According to PBEsol, Ga2AlPAs2 (C2, monoclinic) (under biaxial strain of +0.75% in the (001) plane) has a hole effective mass (harmonic mean over directions) of 0.164 m_0, a strain-induced change in total energy of 0.836 meV per atom and an average of the two in-plane principal stresses (tension taken as positive) of 0.873 GPa.

At the PBE level, Ba2SrZr3O9 (P4mm, tetragonal) (cell parameters taken from Ba2SrTi3O9) shows a hole effective mass (harmonic mean over directions) of 1.473 m_0.

At the PBE+D3 level, Si3CO8 (C2, monoclinic) (under biaxial strain of +0.75% in the (001) plane) shows a hole effective mass (harmonic mean over directions) of 2.173 m_0.

At the PBE level, yttrium tantalate (I4_1md, tetragonal) (cell parameters taken from ScTaO4) shows a hole effective mass (harmonic mean over directions) of 2.365 m_0.